formula, symmetry, system, method, remark, result
Sc5Zr2N9, P4/mmm, -, DFT-r2SCAN, -, ρ_calc 4.56 g/cc; energy above the convex hull of competing phases 72 meV per atom; energy of cohesion 6.49 eV/atom; D(E_F) 0.23 per eV per atom
Nd2Ni12As7, P-6, -, DFT-r2SCAN, -, ρ_calc 8.63 g/cc; energy above the convex hull of competing phases 3 meV per atom; D(E_F) 0.47 per eV per atom
Ga2SiO5, Pnnm, -, DFT-HSE06, -, volume 11 Å³ per atom
In2Ta3S6, P-62m, -, r2SCAN+rVV10, -, enthalpy of formation -1.1 eV/atom
Ni5ZnIn2N2, I4/mmm, -, revTPSS, -, enthalpy of formation 0.1 eV/atom
Nb4S9, R3m, -, r2SCAN+rVV10, -, volume 23 Å³ per atom
Mn3N, I4/mmm, -, DFT-r2SCAN, -, magnetic moment 0.0 μB per atom
Cs2K2MgIn2As4, Pccm, (100) surface, band alignment in G0W0 (on r2SCAN's bands), -, G₀W₀ ionisation potential (IP) 3.20 eV; E_vac − E_CBM (G_0W_0) 1.40 eV
MnCoAl2, R-3m, -, DFT-r2SCAN, the magnetic order is undecided, magnetic moment 0.4 μB per atom
Cs3Ga3Te2S4, C2/c, -, DFT-r2SCAN, -, enthalpy of formation -1.1 eV/atom
Pt5Au4B, Cmcm, -, DFT-r2SCAN, -, volume 15 Å³ per atom
AlGeSe4, I-42m, -, r2SCAN+rVV10, -, ρ_calc 4.41 g/cc; energy above the convex hull of competing phases 90 meV per atom; energy of cohesion 3.58 eV/atom; D(E_F) 0.51 per eV per atom
CuV2O6, P-1, -, r2SCAN+U, -, computed E_g 2.0 eV
Cs2Zr10Se15, P321, -, DFT-r2SCAN, -, rigidity modulus 21 GPa; elastic modulus 55 GPa
MnP-type PtGe, Pnma, "(011) surface, slab: large", RPBE, -, O adsorption energy (RPBE) 1.22 eV; ΔE_ads(CO) at the RPBE level -0.38 eV; DFT-RPBE adsorption energy of atomic oxygen minus that of CO 1.60 eV
CrSi2-type TaGe2, -, -, the RPA on formation and cohesion (on r2SCAN's orbitals), -, RPA formation energy -0.24 eV/atom; RPA cohesive energy 5.51 eV/atom
HfSnO4, P21212, -, r2SCAN+rVV10, -, ρ_calc 8.37 g/cc; energy of cohesion 6.46 eV/atom
Bi2Zr5O13, P21/c, -, DFT-PBEsol, -, volume 13 Å³ per atom
ZrZnGe, Pnma, -, DFT-r2SCAN, -, volume 17 Å³ per atom
AlTi6O3, I4mm, -, DFT-r2SCAN, -, ρ_calc 4.81 g/cc; energy above the convex hull of competing phases 86 meV per atom; energy of cohesion 5.79 eV/atom; D(E_F) 0.42 per eV per atom
NiP, Cmcm, -, DFT-r2SCAN, -, magnetic moment 0.0 μB per atom
FePd7(116) slab, I4/mmm, -, DFT-r2SCAN, -, surface energy 1.7 J/m²
SrLaInS4, P21, -, r2SCAN+rVV10, -, computed E_g 2.4 eV
Ag47BiS24(120) slab, Amm2, -, DFT-r2SCAN, perhaps lowered by a distortion, surface energy 0.3 J/m²